Simulation summary

| Crystal | Case | Method | Remark | Result |
|---|---|---|---|---|
| aqueous oxidation of the Si-Sb bond of SiF3-SbH2 (a cluster model of antimony-doped silicon) by HO2⁻ | 3 further explicit waters, etchant at 1 mol/L, multistep oxidation | B3LYP-D4/C-PCM | this method missed its lab check | G(top) − G(bottom) at 25 °C for the two points that set the ωB97M-V barrier 13.3 kJ/mol |
| pristine Ru(0001) | Cl atom (bonded to Si) of intact adsorbed SiMeCl3, coverage 0.99 per nm² | r2SCAN ΔSCF on r2SCAN+rVV10 geometries | its lab check passed, but had no case like this; at best metastable, as a reacted form is lower; the hole is probably overscreened in this small cell; a charge-transfer final state, so the main line may lie higher | Cl 2p3/2 core-level binding energy relative to EF (calibrated against one experimental peak) 200.74 eV |